Simulation summary

| Compound | System | Functional | Remark | Mean Born effective charge of Zr along a [e] | Mean Born effective charge of Zr along b [e] | Mean Born effective charge of Zr along c [e] | Mean Born effective charge of O along a [e] | Mean Born effective charge of O along b [e] | Mean Born effective charge of O along c [e] |
|---|---|---|---|---|---|---|---|---|---|
| perovskite BaZrO<sub>3</sub> with 2 Zr replaced by Hf in a supercell of 8 formula units | one quasi-random cell, stress-free, space group Cmcm, pseudocubic axes a ≤ b ≤ c | PBEsol on r2SCAN+rVV10 geometries | not checked against measurements; its symmetry isn't settled | 6.06 | 6.06 | 6.12 | -2.93 | -2.93 | -2.93 |